Simulation summary

When gaseous SnCl3(hfac)⁻ (doublet, anion of: trichloro(hexafluoroacetylacetonato)tin) is calculated with ωB97X-D3(BJ), the shortest center-to-ligand Sn-Cl distance is 2.328 Å, the longest centre–ligand distance r<sub>max</sub>(Sn–Cl) is 2.361 Å, the shortest center-to-ligand Sn-O distance is 2.007 Å, the longest centre–ligand distance r<sub>max</sub>(Sn–O) is 2.047 Å, the θ<sub>min</sub>(Cl–Sn–Cl) is 92 deg and the largest chlorine–tin–chlorine bond angle is 118 deg.